DFT-r2SCAN gives Ta$_7$Mo [I4/mmm] (+1.5% biaxial strain in the (001) plane) a mean atomic volume of 18.0 Å^3/atom.
PET-OMat-S (machine-learned potential) gives NbMoTi$_2$O$_8$ [C222] (-3% biaxial strain in the (001) plane) an elastic strain energy of 11.97 meV atom⁻¹ and an average in-plane stress (σ$_{xx}$ + σ$_{yy}$)/2 (tensile > 0) of -4.901 GPa.
SG4 predicts that CrCu$_2$ [I4/mmm] (remark: not the ground state; doubtful) has a mean density of states in a window of roughly ±0.2 eV centred on E$_F$ of 0.830 states/eV per atom, an average v$_F$ of 3.455 10⁵ m/s, a G$_{VRH}$ of 58.72 GPa, a Hill Young's modulus E$_H$ of 160.4 GPa, an elastic stiffness c11 of 378.7 GPa and an elastic stiffness c12 of 76.11 GPa.
optB88-vdW gives TaWN2 [P-6m2] (-3.6% biaxial strain in the (0001) plane) a lowest zone-centre optic mode frequency (negative when imaginary) of 132.4 cm-1.
TM predicts that Zr$_5$Se$_4$ [I4/m] has a heat of formation of -1.24 eV atom⁻¹.
DFT-r2SCAN gives Mn3Fe3PdNi [Cmcm] (at 1.5 GPa) a calculated band-gap energy of 0.00 eV.
DFT-PBEsol gives Ir$_2$AgCu$_3$Al$_2$ [R3m] (on the lattice of Ni2AgCu3Al2) a mean density of states in a window of roughly ±0.2 eV centred on E$_F$ of 0.417 states/eV per atom.
PET-OMat-S (machine-learned potential) gives Lu$_3$O [P6$_3$/mcm] (-1.6% biaxial strain in the (10-10) plane) an elastic strain energy of 4.554 meV atom⁻¹ and an average in-plane stress (σ$_{xx}$ + σ$_{yy}$)/2 (tensile > 0) of -2.184 GPa.